{"formula": "clean Ru(0001) surface", "case": "(cyclopentadienyl)trimethoxohafnium adsorbed on a full inhibitor layer of acetylacetone (enol) (bound by Hacac → C5H7O2* + ½ H2; 2.5 per nm²), 1.57 nm² periodic slab model", "xc": "r²SCAN+rVV10", "minimum distance between hydrogen atoms of the molecule and hydrogen atoms of the inhibitors [Å]": 2.02, "Hf height of the precursor above the pristine layer's top heavy atom [Å]": 0.2, "net charge of the adsorbed molecule by Bader charge analysis [e]": -0.01}
{"formula": "bare Cu(111)", "case": "tetrakis(ethylmethylamido)hafnium adsorbed on a full inhibitor layer of acetic acid (bound by AcOH → C2H3O2* + ½ H2; 6.7 per nm²), less one molecule per cell,, 1.48 nm² cell", "xc": "r²SCAN+rVV10", "minimum distance between hydrogen atoms of the molecule and hydrogen atoms of the inhibitors [Å]": 2.27, "Hf height of the precursor above the pristine layer's top heavy atom [Å]": 3.8, "net charge of the adsorbed molecule by Bader charge analysis [e]": 0.02}